{"formula": "Au(C3H3O4)(OH)⁻ (aq)", "case": "linear, singlet, ligand bound by 1 carboxyl O, protonated at carboxyl O; ligand, in any protonation state: malonate", "xc": "B3LYP-D4/C-PCM with no outer waters", "length of the bond between Au and the carboxyl O of the ligand [Å]": 2.060, "Au–OH distance [Å]": 2.006}
{"formula": "[Au(C2O4)(H2O)2]⁺ in aqueous solution", "case": "square planar, singlet, ligand bound by 2 carboxyl O; ligand, in any protonation state: oxalate", "xc": "B3LYP-D4/C-PCM with no outer waters", "length of the bond between Au and the carboxyl O of the ligand [Å]": 1.978, "Au–OH2 bond length [Å]": 2.056}